Computed values

DFT-PBEsol run on MnCrVTi [P4mm, tetragonal] finished: mean atomic volume = 12.3 Å³/atom